DFT results

(101) Mg4ScZn5 surface in P4/mmm, No. 123, t_film = 12.8 Å | GAM (remark: doubtful: it includes the strain energy of another functional's geometry) | surface energy: 1.26 J/m2
MgAl10O16 in R3m, No. 160, V_O (q = 0) center (site 4 of 8), 27-atom supercell, referenced to the pure elements | DFT (PBEsol) | defect formation energy: 6.59 eV
(11-20) CsLiSnCl6 surface in P312, No. 149, t_film = 6.5 Å | DFT (PBEsol) | ionization energy: 7.34 eV
cubic GaSb, Mn_Ga center, substitution level 1/16 | MS0 (remark: doubtful) | net spin moment of the cell: 4 μB
Ir3Co in I4/mmm, (100) surface, 5.6 Å film | r2SCAN meta-GGA | mean distance to the nearest neighbour: 2.606 Å | distance between the film's outermost nuclei: 3.726 Å | shortest distance between two atoms: 2.590 Å
YAg8 in I4/mmm, (110) surface, 12.4 Å film | rev-vdW-DF2 (remark: doubtful: it includes the strain energy of another functional's geometry) | surface energy: 1.02 J/m2
Hf2Zr2TiN5 in I4mm, No. 107 | HSE06 hybrid DFT | density of states within about 0.2 eV of the Fermi level: 0.303 states/eV per atom
ZrNbCN in Pmm2, No. 25, O_N center (next to 4 Nb and 2 Zr), substitution level 1/8 | r2SCAN meta-GGA | density of states within about 0.4 eV of the Fermi level: 0.277 states/eV per atom
(100) KPbF2Br surface in Cmcm, No. 63, t_film = 11.9 Å | HSE06 hybrid DFT | calculated band gap: 5.02 eV
ZrAsS in Immm, (100) surface, 7.2 Å film | r2SCAN meta-GGA | mean distance to the nearest neighbour: 2.518 Å | distance between the film's outermost nuclei: 5.870 Å | shortest distance between two atoms: 2.373 Å
La5NiTe2 in Pbam, No. 55 | PET-OMat-S (machine-learned potential) | energy of formation: -0.87 eV/atom
(100) ThZn4 surface in I4/mmm, No. 139, t_film = 4.2 Å | DFT (PBEsol) | surface energy: 1.37 J/m2
InGa3P2As2 in Cm, No. 8 | PET-OMAD-S (machine-learned potential) | volume: 22.7 Å³/atom
Fe11Si5 in Pm-3m, No. 221 | r2SCAN meta-GGA | density of states within about 0.4 eV of the Fermi level: 0.706 states/eV per atom | spin polarisation near the Fermi level: -7.41 % | largest spin moment on one atom: 2.773 μB
Al2BAs3, film, in (010) orientation,, thickness t ≈ 11 Å (ordered-cell indices), P substitution at the outermost As sites | HSE06 hybrid DFT | electron affinity: 3.81 eV
HfS2 in R-3m, No. 166, 2D sheet, 4-layer | rVV10 | cleavage energy: 0.39 J/m2
W4B3 in C2/m, No. 12 | PET-OMat-S (machine-learned potential) | volume: 11.7 Å³/atom
(001) scheelite-type KTcO4 surface, t_film = 9.4 Å | HSE06 hybrid DFT | calculated smallest direct gap: 4.836 eV
ZrCu9Zn2 in C2/m, No. 12 | r2SCAN meta-GGA | density of states within about 0.4 eV of the Fermi level: 0.465 states/eV per atom
PdPtSe4 in P21/c, No. 14 | r2SCAN meta-GGA | energy of formation: -0.24 eV/atom
WSn3S4Se4 in R3m, No. 160, Cl_S center (next to 3 Sn), substitution level 1/8 | HISS (remark: doubtful: the average over energy may be far from the value at the Fermi level itself, and can even change the other way) | density of states within about 0.4 eV of the Fermi level: 0.222 states/eV per atom
BaPt2In in R-3m, (11-20) surface, 4.6 Å film | r2SCAN meta-GGA | surface energy: 0.90 J/m2
Y3InO in Pm-3m, No. 221, Cd_In center, substitution level 1/8 | DFT (PBEsol) | density of states within about 0.4 eV of the Fermi level: 0.526 states/eV per atom
TaTe2, vanadium substituting for Ta in a sheet, substitution level 1/12 | r2SCAN meta-GGA | work function: 5.03 eV